Computed values

DFT (r2SCAN) gives gamma-MgH<sub>2</sub> (Pbcn, no. 60) (input cell of Pbcn symmetry) a Hill shear modulus of 37.04 GPa, an E<sub>Hill</sub> of 89.75 GPa, an E − E<sub>rutile</sub> of 2.13 meV atom⁻¹, a Hill-averaged Poisson ratio of 0.212 and a longitudinal wave velocity of the polycrystalline aggregate of 8.254 km s⁻¹.
DFT-PBEsol predicts that Zn<sub>2</sub>Ni<sub>3</sub>As (R-3m, no. 166) has a Hill shear modulus of 57.93 GPa, an E<sub>Hill</sub> of 155.2 GPa, an elastic stiffness constant C<sub>11</sub> of 217.1 GPa, an elastic stiffness constant C<sub>12</sub> of 117.9 GPa, an elastic stiffness constant C<sub>13</sub> of 121.5 GPa and an elastic stiffness constant C<sub>33</sub> of 314.0 GPa.
PET-OMat-S (machine-learned potential) predicts that Hf5FeS6 (P-31m) (remark: not the ground state) has a Hill shear modulus of 85.84 GPa, an E<sub>Hill</sub> of 212.1 GPa, a Γ-point frequency of the computational cell's topmost phonon branch of 357.2 cm-1, a Hill-averaged Poisson ratio of 0.235, a longitudinal wave velocity of the polycrystalline aggregate of 5.113 km s⁻¹ and a transverse elastic wave velocity in the polycrystal of 3.008 km s⁻¹.
PET-OMat-S (machine-learned potential) predicts that MgZrRuAg (P4mm, no. 99) has a Hill shear modulus of 32.69 GPa, an E<sub>Hill</sub> of 87.41 GPa, an elastic stiffness constant C<sub>11</sub> of 149.1 GPa, an elastic stiffness constant C<sub>12</sub> of 61.49 GPa, an elastic stiffness constant C<sub>13</sub> of 81.45 GPa and an elastic stiffness constant C<sub>33</sub> of 87.47 GPa.